Calculated properties

* hexafluoroacetylacetone (enol) adsorbed on bare Si0.5Ge0.5(100), with buckled dimers (p(2×2)), non-dissociative adsorption, θ = 0.82 nm⁻²: r²SCAN+rVV10 (remark: one random arrangement of the alloy) shortest bond from adsorbate C to surface Ge 2.03 angstrom, shortest bond from adsorbate O to surface Si 1.70 angstrom, largest Δr(C–C) upon adsorption 0.132 angstrom, largest C-O bond length change, adsorbed minus free molecule 0.119 angstrom, largest O-H bond length change, adsorbed minus free molecule -0.045 angstrom